Calculated properties

compound & symmetry & functional & nearest-neighbour Y–Bi distance [Å] & nearest-neighbour Y–Te distance [Å] \\
\hline
tetragonal Bi4 Te1 Y5 & I4/m, no. 87 & r2SCAN+rVV10 & 3.11 & 3.13 \\